We ran evGW0@PBEsol on Sr<sub>3</sub>Y<sub>4</sub>O<sub>9</sub> (space group R3) and found that its calculated VBM–CBM gap is 5.21 eV. We ran HSE06 hybrid DFT on WTi (space group P4<sub>2</sub>/mmc) and found that its calculated VBM–CBM gap is 0.00 eV. When SnGe2C (space group R3m) (+2% biaxial strain in the (0001) plane) is calculated with HSE06 hybrid DFT, the calculated VBM–CBM gap is 0.00 eV. We ran HSE06 hybrid DFT on Nb<sub>3</sub>Ru<sub>4</sub>Mo (space group P4/mmm) and found that its calculated VBM–CBM gap is 0.00 eV. We ran HSE06 hybrid DFT on Sc<sub>4</sub>GeSe<sub>2</sub>Te (space group P2/m) and found that its calculated VBM–CBM gap is 0.00 eV. When Sr<sub>5</sub>MgSe<sub>5</sub>S (space group Cm) is calculated with GW (G0W0@r2SCAN), the calculated VBM–CBM gap is 3.84 eV. When CrTiSiC<sub>3</sub> (space group P3m1) is calculated with r2SCAN meta-GGA, the calculated VBM–CBM gap is 0.00 eV. We ran HSE06 hybrid DFT on HfRuRhGa (space group F-43m) (ε<sub>biax</sub> = +4.5% in the (001) plane, all other strains zero) and found that its calculated VBM–CBM gap is 0.00 eV.